Simulation summary

## monoclinic Ba2BiTaO6, light: sun, lifetime: 1, gap: G0W0, bands: semilocal
AMSET (on r²SCAN's bands) results
electron mobility μn in the solar cell: 63.7 cm2/V·s
hole mobility μp in the solar cell: 79.0 cm2/V·s